## Cd5S2Se3 [I-4m2]
v2-sregTM results
calculated largest gap near E_F: 0.980 eV
calculated energy gap between occupied and unoccupied states: 0.980 eV

## Zn7S6Se [#160], point defect Vac_{Zn}[0] (site 2 of 7), periodic cell with 42 atoms
HSE06 hybrid DFT results
remark: doubtful: the moment doesn't fit the electron count, so bands are partly filled on this k-mesh
calculated largest gap near E_F: 2.489 eV
calculated energy gap between occupied and unoccupied states: 0.000 eV
M_tot per cell: 1 μ_B
largest local spin magnetic moment μ_spin: 0.333 μ_B